Computed values

When CsCl-type FeCo is calculated with r2SCAN, the magnetisation μ0M in r2SCAN is 2.46 T.

When Co3Al (space group P4/mmm) is calculated with r2SCAN, the magnetisation μ0M in r2SCAN is 1.27 T.

We ran r2SCAN on tetragonal Mn7OsIr2Ga2 (space group I-4m2) and found that its magnetisation μ0M in r2SCAN is 0.25 T, its self-consistent anisotropy field in r2SCAN is 120.6 T, its self-consistent bound on the energy product in r2SCAN is 12 kJ/m³ and its self-consistent magnetic hardness κ in r2SCAN is 15.59.

When tetragonal FeCoPt2 (space group I4/mmm) is calculated with r2SCAN, the magnetisation μ0M in r2SCAN is 1.27 T, the self-consistent anisotropy field in r2SCAN is 20.2 T, the self-consistent bound on the energy product in r2SCAN is 321 kJ/m³ and the self-consistent magnetic hardness κ in r2SCAN is 2.82.